Calculated properties

| Compound | System | Functional | Remark | Defect-induced Si 2p BE shift in the initial-state approximation (one atom, 0.0 Å from the defect center) [eV] | Defect-induced initial-state Si 2p binding-energy shift averaged over 3 atoms 2.3 Å from the defect center [eV] | Defect-induced initial-state O 1s binding-energy shift for one atom 3.2 Å from the defect center (lower-valued of 2 site types at that distance) [eV] | Defect-induced O 1s XPS binding energy shift in the initial-state approximation for the one atom of the higher-valued of 2 types located 3.2 Å from the center of the defect [eV] | Defect-induced O 1s BE shift in the initial-state approximation (one atom, 3.3 Å from the defect center) [eV] | Defect-induced initial-state O 1s binding-energy shift averaged over 2 atoms 3.4 Å from the defect center [eV] |
|---|---|---|---|---|---|---|---|---|---|
| SiO2 on Si(001) under 1.5% biaxial compression | Si dangling bond (backed by three Si, a model of the Pb1 centre) (charge 0; spin moment 1 μB; 1.0 Å into the Si from the interface; nearest its centre are Si at 0.0 Å, Si at 2.3 Å and Si at 2.3 Å) in a stack | PBEsol on HSE06 geometries | atoms' shifts narrowly missed their lab check; one small model of the interface | 0.25 | 0.05 | -0.04 | 0.08 | 0.00 | 0.03 |